Relaxed structures from a DFT study of interstitial Be at the Ga core of the 30° Shockley partial in GaAs (F-43m)

They can include metastable forms and reference structures, such as a clean host or a free molecule. Learned potentials proposed many of the starting structures, and made any amorphous part.

The defect in the dipole's cell (As288BeGa288, charge +2), relaxed in r2SCAN:
577
Lattice="21.4436 -19.6645 0.9696 20.3312 19.6645 -0.8532 0 0 16.0337" pbc="T T T"
As 12.494 9.403 -0.354
Ga 28.722 10.218 -0.276
As 17.193 6.132 -0.178
Ga 26.448 6.946 -0.196
As 19.486 9.394 -0.159
As 26.423 9.392 -0.202
Ga 14.827 10.212 -0.23
Ga 21.8 10.209 -0.153
As 14.853 12.676 -0.205
As 21.91 2.851 -0.063
Ga 17.258 3.681 -0.112
Ga 24.207 3.674 -0.087
As 24.148 6.124 -0.144
Ga 19.511 6.942 -0.146
As 21.803 12.662 -0.119
Ga 17.186 13.485 -0.127
Ga 24.113 13.478 -0.145
As 24.136 15.931 -0.071
As 17.247 15.943 -0.039
Ga 19.581 16.777 -0.015
As 12.969 -0.46 0.148
As 19.733 -0.416 0.074
Ga 15.214 0.411 0.06
Ga 22.035 0.401 0.058
As 17.566 -3.685 0.218
Ga 19.87 -2.866 0.187
Ga 12.988 -2.92 0.293
Ga 26.86 -2.872 0.258
As 29.299 -6.938 0.408
As 31.662 -3.585 0.414
Ga 10.73 -6.306 0.475
Ga 31.626 -6.078 0.502
As 10.758 -3.899 0.482
As 8.394 -7.014 0.603
Ga 6.099 -2.902 0.725
Ga 34.026 -2.806 0.852
As 6.138 -0.429 0.864
Ga 3.901 0.442 0.97
As 41.211 -0.423 1.109
Ga 38.924 0.416 1.177
As 4.22 2.883 1.208
As 34.218 -0.366 1.297
Ga 6.583 3.683 1.272
Be 32.25 0.678 1.404
As 6.638 6.14 1.375
Ga 34.491 3.769 1.493
As 34.535 6.2 1.535
Ga 8.983 6.922 1.564
Ga 11.328 10.244 1.624
As 11.427 2.805 1.689
As 32.243 2.887 1.684
As 13.688 6.127 1.727
Ga 29.905 6.998 1.699
As 29.895 9.434 1.709
As 9.581 -0.624 1.769
Ga 13.742 3.67 1.803
Ga 27.661 3.692 1.843
As 27.618 6.141 1.798
Ga 16.015 6.943 1.81
As 15.999 9.401 1.788
As 22.957 9.391 1.847
Ga 18.324 10.21 1.842
Ga 25.265 10.206 1.81
As 25.261 12.654 1.84
As 18.43 2.856 1.916
As 25.377 2.855 1.92
Ga 20.739 3.673 1.927
As 20.675 6.124 1.867
Ga 22.984 6.941 1.858
As 18.339 12.667 1.877
Ga 20.659 13.486 1.897
As 30.322 -0.316 2.002
Ga 25.523 0.405 2.039
As 20.709 15.941 1.979
Ga 23.026 16.773 1.962
As 16.279 -0.417 2.119
As 23.227 -0.422 2.066
Ga 11.765 0.392 2.081
Ga 18.576 0.408 2.075
As 18.735 -16.786 2.213
Ga 21.052 -15.953 2.18
As 21.048 -3.685 2.199
Ga 16.411 -2.869 2.223
Ga 23.359 -2.873 2.203
As 21.112 -13.499 2.256
Ga 16.511 -12.661 2.314
Ga 23.434 -12.681 2.267
As 16.508 -10.215 2.339
As 23.457 -10.223 2.295
Ga 18.818 -9.401 2.296
Ga 25.783 -9.41 2.34
As 18.794 -6.951 2.28
As 25.782 -6.948 2.314
Ga 21.106 -6.137 2.265
As 14.119 -3.706 2.312
As 28.086 -3.656 2.292
Ga 30.401 -2.766 2.325
Ga 14.159 -6.158 2.357
Ga 28.11 -6.124 2.384
Ga 9.556 -3.012 2.413
As 30.45 -10.264 2.491
Ga 11.878 -9.437 2.473
As 11.864 -6.998 2.501
As 32.793 -6.94 2.542
Ga 7.233 -6.201 2.619
As 7.25 -3.758 2.674
Ga 35.133 -6.157 2.759
As 35.187 -3.692 2.844
Ga 7.491 0.411 2.752
Ga 37.541 -2.888 2.943
As 2.831 -0.427 2.979
Ga 0.551 0.422 3.039
As 37.754 -0.428 3.166
Ga 35.49 0.446 3.229
As 7.796 2.823 3.266
As 35.628 2.903 3.457
Ga 10.17 3.58 3.615
Ga 31.074 3.776 3.64
As 10.163 6.066 3.601
Ga 33.384 6.993 3.559
As 31.072 6.206 3.681
Ga 12.492 6.924 3.705
As 12.494 9.4 3.655
Ga 28.731 10.232 3.725
As 17.187 6.125 3.831
Ga 26.452 6.955 3.805
As 19.487 9.394 3.849
As 26.429 9.403 3.803
Ga 14.825 10.213 3.78
As 14.847 12.679 3.805
Ga 28.995 0.444 3.921
As 14.926 2.851 3.851
As 21.912 2.853 3.939
As 28.821 2.891 3.852
Ga 17.25 3.671 3.9
Ga 24.207 3.679 3.912
As 24.151 6.129 3.86
Ga 19.507 6.939 3.864
Ga 21.803 10.211 3.856
As 21.815 12.667 3.889
Ga 17.18 13.483 3.882
Ga 24.128 13.488 3.862
As 24.18 15.946 3.935
Ga 22.054 0.404 4.05
As 17.236 15.941 3.971
Ga 19.567 16.772 3.997
As 19.765 -0.42 4.071
As 26.709 -0.414 4.056
Ga 15.058 0.408 4.093
As 22.188 -16.783 4.177
Ga 24.518 -15.953 4.189
Ga 17.604 -15.943 4.236
As 17.58 -3.691 4.224
As 24.546 -3.685 4.228
Ga 19.88 -2.87 4.192
As 12.734 -0.438 4.204
As 17.649 -13.491 4.303
As 24.586 -13.499 4.274
Ga 19.962 -12.674 4.269
Ga 26.919 -12.69 4.338
As 19.973 -10.22 4.297
Ga 22.291 -9.406 4.295
As 15.33 -6.965 4.346
As 22.275 -6.951 4.277
Ga 17.634 -6.142 4.285
Ga 24.596 -6.142 4.301
Ga 12.942 -2.886 4.305
Ga 26.865 -2.866 4.256
As 13.051 -10.241 4.442
As 26.951 -10.228 4.358
Ga 15.353 -9.411 4.355
As 29.295 -6.942 4.417
As 31.642 -3.603 4.407
Ga 29.284 -9.419 4.467
Ga 10.672 -6.141 4.492
Ga 31.624 -6.093 4.51
As 10.638 -3.663 4.505
As 8.384 -6.99 4.609
Ga 6.17 -2.905 4.728
Ga 34.001 -2.885 4.846
As 6.412 -0.442 4.824
Ga 4.086 0.414 4.945
As 41.154 -0.427 5.13
As 34.281 -0.423 5.208
Ga 38.876 0.423 5.195
As 4.249 2.87 5.208
Ga 6.598 3.672 5.267
As 6.647 6.133 5.372
Ga 34.547 3.779 5.492
As 34.536 6.21 5.549
Ga 32.205 0.667 5.617
Ga 8.987 6.921 5.565
Ga 11.327 10.241 5.632
As 11.386 2.781 5.72
As 32.225 3.045 5.675
As 13.676 6.109 5.74
Ga 29.899 7.002 5.692
As 29.892 9.436 5.709
Ga 13.723 3.646 5.822
Ga 27.641 3.706 5.842
As 27.611 6.151 5.803
Ga 16.007 6.933 5.819
As 15.995 9.394 5.795
Ga 18.322 10.206 5.849
Ga 25.264 10.201 5.818
As 18.436 2.856 5.921
As 25.363 2.859 5.922
Ga 20.742 3.673 5.931
As 20.678 6.123 5.874
Ga 22.986 6.938 5.864
As 22.957 9.388 5.856
As 25.256 12.648 5.854
As 18.341 12.664 5.881
Ga 20.662 13.485 5.901
As 30.121 -0.417 6.018
Ga 18.592 0.407 6.048
Ga 25.494 0.409 6.026
As 20.715 15.941 5.978
Ga 23.033 16.779 5.956
As 16.303 -0.423 6.067
As 23.206 -0.423 6.069
As 18.726 -16.782 6.224
Ga 21.045 -15.951 6.192
As 21.044 -3.687 6.211
Ga 16.413 -2.874 6.216
Ga 23.354 -2.873 6.208
As 21.106 -13.498 6.266
Ga 16.515 -12.656 6.323
Ga 23.428 -12.677 6.277
As 23.452 -10.222 6.304
Ga 18.819 -9.401 6.307
As 18.792 -6.95 6.293
As 25.773 -6.955 6.323
Ga 21.104 -6.139 6.275
As 14.121 -3.711 6.29
As 28.066 -3.676 6.304
Ga 11.628 0.381 6.278
As 16.508 -10.211 6.353
Ga 11.877 -9.44 6.443
Ga 25.779 -9.415 6.351
As 11.866 -7.003 6.441
Ga 14.163 -6.161 6.35
Ga 28.1 -6.142 6.395
Ga 30.402 -2.868 6.357
As 30.45 -10.266 6.497
As 32.79 -6.944 6.553
Ga 7.228 -6.215 6.641
Ga 9.525 -3.011 6.631
As 7.226 -3.777 6.721
Ga 35.128 -6.159 6.772
As 35.173 -3.691 6.864
As 2.863 -0.418 6.921
Ga 37.528 -2.889 6.951
Ga 0.573 0.421 6.998
Ga 7.351 0.431 6.952
As 37.69 -0.423 7.176
As 9.517 -0.618 7.261
Ga 35.414 0.458 7.287
As 7.759 2.849 7.294
As 35.612 2.906 7.482
Ga 10.149 3.598 7.638
As 10.155 6.077 7.612
Ga 33.376 7.012 7.573
Ga 31.028 3.805 7.695
As 31.058 6.23 7.686
Ga 12.488 6.926 7.715
As 12.494 9.4 7.663
Ga 28.725 10.215 7.733
As 28.788 2.895 7.848
As 17.194 6.131 7.839
Ga 26.446 6.95 7.817
As 26.423 9.394 7.813
Ga 14.826 10.212 7.787
As 14.851 12.678 7.812
As 14.948 2.849 7.859
As 21.906 2.85 7.95
Ga 17.259 3.68 7.905
Ga 24.203 3.675 7.924
As 24.147 6.124 7.87
Ga 19.512 6.941 7.871
As 19.487 9.393 7.857
Ga 21.802 10.207 7.864
As 21.804 12.661 7.898
Ga 17.185 13.484 7.886
Ga 24.114 13.476 7.871
As 24.138 15.929 7.945
As 26.634 -0.426 8.049
Ga 28.888 0.453 7.954
As 17.245 15.943 7.97
Ga 19.579 16.777 7.999
As 19.731 -0.417 8.085
Ga 15.216 0.411 8.077
Ga 22.032 0.4 8.061
As 22.194 -16.785 8.178
Ga 24.526 -15.958 8.188
Ga 17.599 -15.948 8.247
As 17.565 -3.685 8.234
As 24.533 -3.694 8.235
Ga 19.869 -2.867 8.201
As 12.971 -0.46 8.166
As 17.643 -13.496 8.313
As 24.588 -13.503 8.274
Ga 19.958 -12.678 8.279
Ga 26.924 -12.703 8.341
As 19.971 -10.225 8.306
Ga 22.288 -9.411 8.306
As 22.271 -6.957 8.286
Ga 17.624 -6.137 8.295
Ga 24.589 -6.149 8.311
Ga 12.989 -2.92 8.31
Ga 26.846 -2.875 8.265
As 26.95 -10.238 8.365
Ga 15.343 -9.404 8.365
As 15.316 -6.956 8.357
As 29.291 -6.951 8.428
As 31.644 -3.616 8.438
As 13.031 -10.21 8.451
Ga 29.283 -9.428 8.476
Ga 10.731 -6.307 8.492
Ga 31.621 -6.106 8.525
As 10.759 -3.899 8.499
As 8.395 -7.016 8.617
Ga 6.101 -2.904 8.742
Ga 34 -2.847 8.867
As 6.14 -0.43 8.88
Ga 3.903 0.441 8.986
As 41.194 -0.421 9.116
Ga 38.901 0.418 9.177
As 4.222 2.882 9.226
As 34.199 -0.391 9.263
Ga 6.584 3.682 9.29
As 6.637 6.139 9.393
Ga 34.504 3.77 9.515
As 34.531 6.202 9.554
Ga 8.983 6.92 9.581
Ga 11.328 10.236 9.643
As 11.428 2.805 9.706
As 32.186 3.042 9.668
As 13.689 6.126 9.745
Ga 29.897 7.007 9.712
As 29.892 9.44 9.725
As 9.582 -0.625 9.787
Ga 13.743 3.67 9.821
As 27.611 6.151 9.816
Ga 16.015 6.943 9.827
As 15.999 9.401 9.804
Ga 25.266 10.204 9.829
As 30.012 -0.432 9.945
As 18.433 2.855 9.934
As 25.364 2.857 9.936
Ga 20.742 3.671 9.945
Ga 27.642 3.705 9.866
As 20.677 6.123 9.884
Ga 22.986 6.939 9.876
As 22.959 9.39 9.865
Ga 18.324 10.21 9.858
As 18.339 12.667 9.891
As 25.262 12.653 9.858
Ga 20.659 13.486 9.912
Ga 25.483 0.407 10.046
As 20.709 15.942 9.992
Ga 23.026 16.773 9.977
As 16.284 -0.417 10.137
As 23.2 -0.426 10.079
Ga 11.766 0.392 10.099
Ga 18.582 0.407 10.092
Ga 32.149 0.663 10.074
As 18.728 -16.788 10.229
Ga 21.048 -15.957 10.197
As 21.042 -3.689 10.215
Ga 16.413 -2.869 10.24
Ga 23.351 -2.876 10.219
As 21.107 -13.503 10.273
Ga 16.509 -12.66 10.332
Ga 23.43 -12.687 10.284
As 23.45 -10.231 10.313
Ga 18.816 -9.403 10.313
As 18.791 -6.953 10.297
As 25.765 -6.964 10.332
Ga 21.102 -6.141 10.282
As 14.12 -3.705 10.33
As 28.04 -3.692 10.312
As 16.505 -10.215 10.356
Ga 25.775 -9.423 10.357
Ga 14.159 -6.157 10.375
Ga 28.089 -6.154 10.404
Ga 9.557 -3.013 10.43
Ga 30.357 -2.857 10.351
As 30.449 -10.267 10.509
Ga 11.878 -9.437 10.492
As 11.864 -6.998 10.519
As 32.794 -6.949 10.563
Ga 7.234 -6.204 10.635
As 7.251 -3.761 10.691
Ga 35.133 -6.16 10.778
Ga 7.492 0.41 10.769
As 35.185 -3.692 10.863
Ga 37.544 -2.897 10.955
As 2.827 -0.427 10.991
Ga 0.546 0.421 11.047
As 37.759 -0.438 11.173
Ga 35.485 0.393 11.273
As 7.796 2.823 11.283
As 35.61 2.869 11.476
Ga 10.171 3.58 11.632
As 10.164 6.066 11.618
Ga 33.385 6.991 11.584
Ga 31.041 3.833 11.693
As 31.058 6.248 11.713
Ga 12.492 6.923 11.723
As 12.495 9.399 11.674
Ga 28.731 10.232 11.745
As 17.188 6.125 11.848
Ga 26.451 6.954 11.83
As 26.429 9.402 11.824
Ga 14.825 10.213 11.796
As 14.848 12.679 11.823
Ga 28.876 0.433 11.932
As 14.927 2.851 11.868
As 28.806 2.887 11.863
Ga 17.252 3.67 11.918
Ga 24.21 3.678 11.938
As 24.152 6.128 11.88
Ga 19.508 6.939 11.881
As 19.487 9.394 11.865
Ga 21.804 10.211 11.873
As 21.814 12.667 11.905
Ga 17.182 13.48 11.898
Ga 24.128 13.488 11.879
As 21.914 2.852 11.961
As 17.239 15.937 11.985
As 24.178 15.946 11.951
Ga 19.567 16.772 12.01
As 19.767 -0.42 12.093
As 26.624 -0.429 12.082
Ga 15.061 0.407 12.11
Ga 22.056 0.403 12.078
As 22.186 -16.784 12.193
Ga 17.587 -15.954 12.25
Ga 24.517 -15.955 12.206
As 17.579 -3.692 12.242
As 24.529 -3.696 12.247
Ga 19.88 -2.871 12.211
As 12.736 -0.438 12.221
As 17.64 -13.501 12.319
As 24.585 -13.5 12.291
Ga 19.956 -12.681 12.286
As 19.967 -10.226 12.314
Ga 22.285 -9.412 12.313
As 22.267 -6.958 12.295
Ga 24.587 -6.151 12.321
Ga 17.634 -6.143 12.303
Ga 12.943 -2.886 12.322
Ga 26.844 -2.878 12.282
Ga 26.918 -12.692 12.356
As 26.95 -10.23 12.375
Ga 15.353 -9.411 12.374
As 15.33 -6.965 12.364
As 29.294 -6.944 12.435
As 31.648 -3.6 12.426
As 13.052 -10.242 12.461
Ga 29.284 -9.421 12.485
Ga 10.672 -6.14 12.51
Ga 31.624 -6.093 12.526
As 10.639 -3.663 12.523
Ga 32.238 0.653 12.527
As 8.384 -6.99 12.628
Ga 6.168 -2.906 12.744
As 6.408 -0.442 12.839
Ga 34.019 -2.864 12.873
Ga 4.082 0.414 12.959
As 41.158 -0.427 13.14
Ga 38.884 0.424 13.205
As 4.248 2.87 13.224
As 34.312 -0.422 13.33
Ga 6.598 3.672 13.284
As 6.647 6.134 13.389
Ga 34.534 3.743 13.519
As 34.53 6.183 13.569
Ga 8.988 6.922 13.582
Ga 11.328 10.246 13.649
As 11.386 2.781 13.737
As 32.216 2.971 13.686
Ga 29.89 7.013 13.729
As 29.89 9.444 13.735
Ga 13.723 3.645 13.838
As 13.677 6.109 13.758
As 27.612 6.141 13.828
Ga 16.007 6.933 13.836
As 15.996 9.394 13.811
Ga 25.264 10.201 13.838
As 30.156 -0.387 13.941
As 18.437 2.856 13.94
Ga 27.659 3.691 13.88
As 20.678 6.123 13.892
Ga 22.986 6.938 13.884
As 22.957 9.389 13.873
Ga 18.322 10.207 13.866
As 25.255 12.648 13.872
As 18.34 12.664 13.899
Ga 20.661 13.486 13.917
As 25.373 2.858 13.95
Ga 20.744 3.672 13.952
As 20.714 15.943 13.995
Ga 23.031 16.78 13.973
As 16.305 -0.423 14.086
As 23.207 -0.424 14.106
Ga 18.594 0.407 14.069
Ga 25.494 0.41 14.081
As 18.72 -16.782 14.238
Ga 21.04 -15.951 14.206
As 21.043 -3.688 14.231
Ga 16.413 -2.874 14.234
Ga 23.353 -2.875 14.233
As 21.106 -13.498 14.282
Ga 16.507 -12.668 14.341
Ga 23.427 -12.677 14.293
As 23.453 -10.222 14.321
Ga 18.815 -9.406 14.325
As 18.79 -6.954 14.311
As 25.776 -6.952 14.34
Ga 21.102 -6.141 14.294
As 14.121 -3.71 14.308
As 28.07 -3.666 14.32
Ga 11.627 0.381 14.294
As 16.504 -10.22 14.37
Ga 25.78 -9.412 14.367
Ga 14.164 -6.161 14.368
Ga 28.103 -6.134 14.411
Ga 30.405 -2.841 14.366
As 30.451 -10.264 14.515
Ga 11.878 -9.439 14.463
As 11.867 -7.002 14.458
As 32.792 -6.937 14.57
Ga 9.523 -3.011 14.648
Ga 7.227 -6.215 14.659
As 7.225 -3.776 14.738
Ga 35.132 -6.156 14.791
As 35.183 -3.69 14.887
As 2.861 -0.417 14.937
Ga 37.54 -2.894 14.968
Ga 0.572 0.423 15.015
Ga 7.348 0.431 14.968
As 37.75 -0.435 15.199
Ga 32.123 0.738 15.159
As 9.515 -0.618 15.276
As 7.758 2.849 15.31
Ga 35.49 0.424 15.392
As 35.62 2.891 15.507
As 10.155 6.078 15.629
Ga 33.384 7.014 15.59
Ga 10.149 3.598 15.654
As 31.071 6.227 15.705
Ga 12.488 6.927 15.731
Ga 31.074 3.805 15.8
As 14.947 2.849 15.875
As 28.829 2.869 15.876
As 26.693 -0.423 16.082
Ga 28.983 0.411 16.058
As 22.192 -16.783 16.192
Ga 24.525 -15.956 16.204
Ga 17.597 -15.949 16.267
As 17.646 -13.497 16.33
As 24.59 -13.501 16.291
Ga 19.96 -12.677 16.296
As 19.973 -10.224 16.323
Ga 22.29 -9.409 16.323
As 22.275 -6.955 16.304
Ga 17.625 -6.137 16.313
Ga 24.595 -6.144 16.329
As 24.543 -3.69 16.254
Ga 26.925 -12.698 16.357
As 26.954 -10.232 16.382
Ga 15.345 -9.404 16.382
As 15.317 -6.956 16.374
As 13.034 -10.209 16.467
Ga 29.286 -9.418 16.492
